1. La₅Pt₄ in C2/m, (101) surface plane: r²SCAN work function 3.01 eV
2. Co₃Ga₂ in P4/mmm, (110) surface plane: r²SCAN work function 4.84 eV
3. PrIrAl4Si2 in P4/mmm, (001) surface: r²SCAN work function 3.35 eV
4. ScC in Pnma, (111) surface plane: PBEsol work function 3.00 eV
5. CaRh₂P₂ in I4/mmm, (102) surface plane: r²SCAN work function 4.06 eV
6. LaGe in Pnma, (010) surface: r2SCAN+rVV10 work function 2.94 eV
7. Hf₃O in R3̄c, (112̄3) surface plane: r2SCAN+rVV10 work function 3.98 eV
8. InSn₂Bi in Pmmn, (102) surface plane: RPBE work function 3.83 eV
9. Hf₃Pd₃Al₂ in P6₃/mcm, (101̄0) surface plane: r²SCAN work function 4.29 eV
10. Y₁₂Cu₅Sb in Immm, (100) surface plane: PBEsol work function 3.04 eV
11. LaPd₂In₂ in P2₁/m, (013) surface plane: r²SCAN work function 3.63 eV
12. Pt₅SiSb in P4/mmm, (112) surface plane: r²SCAN work function 5.19 eV
13. Pt4Zn3Al in I4/mmm, (116) surface: r²SCAN work function 4.75 eV
14. C49 ZrSi₂, (131) surface plane: r²SCAN work function 4.27 eV; vs lab value: ZrSi2 (Cmcm): work function = 3.95 eV
15. hcp Sc, (202̄1) surface plane: r²SCAN work function 3.46 eV; vs lab value: Sc (hcp, P63/mmc): work function = 3.5 eV
16. Hf₄NiGa in P4/mcc, (111) surface plane: r²SCAN work function 3.77 eV